Simulation summary

r2SCAN+rVV10 gives an F atom (bonded to In of the surface; one of 2 alike) of reacted SF6 (split into F3S (with no bond to the surface), 2 × F (on In) and F (on P)) on bare InP(110) (coverage 0.68 per nm²) (remark: other products may be lower) a bond length between adsorbate F and surface In of 2.12 Å and a height h above the top non-H atom of the adsorbate-free slab of 1.3 Å.